Calculated properties

Task: estimate the HSE06 hybrid DFT result for a Bi_Sr^0 center (site 2 of 4) in Sr10Bi4O3 (I4/mmm, tetragonal) (34 atoms per supercell) (remark: doubtful).
Answer: density of states within about 0.4 eV of the Fermi level 0.232 states/eV per atom

Q: What does DFT (PBEsol) give for Sc2ZnAl3 (P63/mmc)?
A: The density of states within about 0.4 eV of the Fermi level is 0.697 states/eV per atom, the shear modulus (Hill average) is 66.50 GPa, the Young's modulus (Hill average) is 160.6 GPa, the elastic constant C11 is 188.0 GPa, the elastic constant C12 is 46.72 GPa and the elastic constant C13 is 46.16 GPa.

Task: estimate the HSE06 hybrid DFT result for a Mg_Ge^0 center in MgAl2GeN4 (Pm, monoclinic) (relative to the pure elements, supercell of 32 atoms) (remark: doubtful: it includes the strain energy of another functional's geometry).
Answer: formation energy 2.88 eV

Task: estimate the HISS result for RbKCd2As2(11-20) (P-3m1, trigonal) (9.0 Å thick film).
Answer: calculated smallest direct gap 1.540 eV